First-principles data

Calculations on the etch reaction CuCl2(s) + CF3COOH(g) → CuCl(CF3COO)(g) + HCl(g) of bulk CuCl2 [C2/m] with r2SCAN+rVV10 yield a net reaction energy per atom removed of 2.12 eV.
With RPBE//r2SCAN+rVV10, we obtain for the etch reaction ZnF2(s) + Htfac(g) → ZnF(tfac)(g) + HF(g) (tfac = trifluoroacetylacetonate) of bulk ZnF2 [P42/mnm] (remark: only r2SCAN+rVV10 has a lab check's verdict) a net reaction energy per atom removed of 1.06 eV.
Calculations on the reaction Ni* + 2 F* + HBr(g) → Ni vacancy + NiFBr(g) + HF(g) at a top Ni atom (originally bonded to 5 F) on (110) NiF2 (simulation cell with a 1.20 nm² cross-section parallel to the surface) with r2SCAN+rVV10 (remark: this method missed its lab check on which materials etch) yield a net reaction energy per atom removed of 4.93 eV.
Calculations on the reaction Hf* + 4 F* + 2 SiCl4(g) → Hf vacancy + HfF2Cl2(g) + 2 SiFCl3(g) at a top Hf atom (originally bonded to 6 F; already out on the surface, 6.3 Å from its lattice site) on fluorinated (-111) facet of m-HfO2 carrying 18.3 F per square nanometre (reconstructed surface, 1.31 nm² cell) with ωB97M-V//r2SCAN+rVV10 (remark: r2SCAN+rVV10 missed its lab check on which materials etch; the surface has many rebuilt forms, and lower ones may exist; the surface is metastable, as it has a lower form) yield a net reaction energy per atom removed of 1.91 eV.
With HSE06-D3(BJ)//r2SCAN+rVV10, we obtain for the etch reaction PbF2(s) + 2 NH3(g) → PbF2(NH3)2(g) of bulk PbF2 crystal [Fm-3m] (remark: only r2SCAN+rVV10 has a lab check's verdict) a net reaction energy per atom removed of 0.94 eV.
Calculations on the reaction Mn* + 2 Cl* + 2 NMe3(g) → Mn vacancy + MnCl2(NMe3)2(g) at a top Mn atom (originally bonded to 5 Cl) on (10-14) MnCl2 (simulation cell with a 1.58 nm² cross-section parallel to the surface) with HSE06-D3(BJ)//r2SCAN+rVV10 (remark: not checked against measurements) yield a net reaction energy per atom removed of 0.76 eV.
Calculations on the reaction Mg* + 2 F* + 2 CH3SH(g) → Mg vacancy + Mg(SCH3)2(g) + 2 HF(g) at a top Mg atom (originally bonded to 5 F) on (110) MgF2 (simulation cell with a 1.58 nm² cross-section parallel to the surface) with HSE06-D3(BJ)//r2SCAN+rVV10 (remark: r2SCAN+rVV10 missed its lab check on which materials etch) yield a net reaction energy per atom removed of 7.16 eV.
With rev-vdW-DF2//r2SCAN+rVV10, we obtain for the reaction Co* + 2 Cl* + Hhfac(g) → CoCl(hfac)(g) + HCl(g) at the added Co atom (originally bonded to 4 Cl) on CoCl2(10-14) with one added CoCl2 unit (1.49 nm² cell) (remark: r2SCAN+rVV10 missed its lab check on which materials etch) a net reaction energy per atom removed of 0.97 eV.